Calculated properties

diffusion of the interstitial H along the Σ7 (321)[-111] symmetric tilt grain boundary in diamond-cubic Si, charge 0; GGA-PBEsol (remark: not checked against measurements); change in defect formation energy on segregation from bulk Si (negative values favour segregation): -0.73 eV